Simulation summary

| Compound | Symmetry | Case | measured | Method | Remark | Electron affinity [eV] |
|---|---|---|---|---|---|---|
| (211) B2 CsCl surface | - | terminated by a half-occupied layer of CsCl, with CsCl beneath, from the bulk band edges | - | r2SCAN+rVV10 | - | 0.22 |
| (001) SnGa2CdAs4 surface | I-42m, no. 121 | terminated by a half-occupied layer of Ga, with 2 As beneath, from the bulk band edges | - | r2SCAN+rVV10 | - | 4.56 |
| (110) SnFeCu2Se4 surface | I-42m, no. 121 | terminated by a half-occupied layer of Se, with FeSnSe2 beneath, from the bulk band edges | - | r2SCAN | - | 4.99 |
| La4Cu6MnS10 | P-1 | (1-13) surface, ending in half a plane of S over half a plane of S and La, from the bulk band edges | - | r2SCAN | - | 3.34 |
| (001) Al4Ba3O9 surface | P-1, no. 2 | AlO-terminated, with 2 O beneath, from the bulk band edges | - | r2SCAN | - | 1.12 |
| (10-4) AlCaF5 surface | P2_1/c, no. 14 | terminated by 2 F, with CaAlF beneath, from the bulk band edges | - | HSE06 | - | 0.24 |
| (10-10) Al3Ca3SbSi2O14 surface | P321, no. 150 | O-terminated, with Ca beneath, from the bulk band edges | - | HSE06 | - | 2.86 |
| (010) baddeleyite-type TiO2 surface | - | terminated by a half-occupied layer of O, with O beneath, from the bulk band edges | TiO2 (rutile, P42/mnm): electron affinity 4 eV (single crystal, derived from Au barrier height, assuming effective mass 9 m0, Au Schottky barrier) | HSE06 | - | 4.97 |
| (0001) Ru2BiO6 surface | P-31m, no. 162 | terminated by a half-occupied layer of Bi, with 3 O beneath, from the bulk band edges | - | HSE06 | - | 3.79 |
| (102) ZnCaSbF surface | P4/nmm, no. 129 | ZnF-terminated, with Sb beneath, from the bulk band edges | - | r2SCAN | - | 3.22 |
| La2AgBiS5 | Pnma | (001) surface, ending in Ag over S, from the bulk band edges | - | HSE06 | - | 3.57 |
| (112) Hf2ON2 surface | I4/mmm, no. 139 | Hf-terminated, with ON2 beneath, from the bulk band edges | - | r2SCAN | - | 0.46 |
| (01-1) AuPS4 surface | P-1, no. 2 | S-terminated, with S and S beneath, from the bulk band edges | - | r2SCAN+rVV10 | - | 4.80 |
| Co3S4 | Fd-3m | (311) surface, ending in 2 S (out of 3 S) over S, from the bulk band edges | - | r2SCAN | - | 5.13 |
| ZnBeTe2 | I-42d | (101) surface, ending in half a plane of Te over Zn, from the bulk band edges | - | r2SCAN+rVV10 | - | 3.57 |
| (20-1) CdCu2GeTeSe3 surface | Cm, no. 8 | Te-terminated, with 2 Cu beneath, from the bulk band edges | - | r2SCAN+rVV10 | - | 5.26 |
| (11-1) SnC2O4 surface | C2/c, no. 15 | SnO-terminated, with O beneath, from the bulk band edges | - | r2SCAN+rVV10 | - | 3.31 |
| (001) Cu2Er2O5 surface | Pna2_1, no. 33 | terminated by a half-occupied layer of O, with Cu beneath, from the bulk band edges | - | r2SCAN | 4f levels left out | 4.35 |
| (100) MnBaAsF surface | P4/nmm, no. 129 | MnBaAsF-terminated, with MnBaAsF beneath, from the bulk band edges | - | HSE06 | - | 1.97 |
| chalcopyrite ZnSnAs2 | I-42d | (101) surface, ending in half a plane of As over Zn, from the bulk band edges | - | r2SCAN+rVV10 | - | 4.38 |
| La3CoGaS7 | P63 | (10-10) surface, ending in half a plane of Co over S, S, LaS, LaS, GaS, La, S, S, S, S, La, GaS, LaS, LaS, S, S and 2 Co, from the bulk band edges | - | r2SCAN | - | 4.37 |
| (112) Cr2BiAgO8 surface | I-4, no. 82 | O-terminated, with O, O and O beneath, from the bulk band edges | - | HSE06 | - | 5.46 |
| (100) NbTbBa2O6 surface | I4/m, no. 87 | O-terminated, with O and Ba2TbNbO2 beneath, from the bulk band edges | - | HSE06 | 4f levels left out | 2.17 |
| (001) ZnBeGe2As4 surface | I-4, no. 82 | terminated by a half-occupied layer of As, with ZnGe beneath, from the bulk band edges | - | r2SCAN | - | 4.24 |
| AgPdZr2F11 | C2/m | (11-1) surface, ending in F over AgF and F, from the bulk band edges | - | r2SCAN | - | 4.79 |
| Ge2Se3S | Cm | (20-1) surface, ending in Se over Se and 2 Ge, from the bulk band edges | - | r2SCAN+rVV10 | - | 4.64 |
| (010) CdGeN2 surface | Pna2_1, no. 33 | N-terminated, with CdGe beneath, from the bulk band edges | - | r2SCAN | - | 4.68 |
| (101) Zn2OSe surface | I-42d, no. 122 | terminated by a half-occupied layer of Zn, with Se beneath, from the bulk band edges | - | r2SCAN | - | 4.86 |
| (10-10) Ba3Zn3TeO14P2 surface | P321, no. 150 | O-terminated, with Ba beneath, from the bulk band edges | - | HSE06 | - | 1.57 |
| MgRu2O8 | P1 | (001) surface, ending in O over O and Ru, from the bulk band edges | - | HSE06 | - | 5.85 |
| (310) GaCu2PrSr2O7 surface | Ima2, no. 46 | Cu-terminated, with Sr beneath, from the bulk band edges | - | r2SCAN | 4f levels left out | 3.63 |
| (101) TiZr3Ba4O12 surface | P4/mmm, no. 123 | terminated by O (out of ZrO2), with Ba (out of BaO), O (out of TiO2), Ba (out of BaO) and ZrO2 beneath, from the bulk band edges | - | HSE06 | - | 1.82 |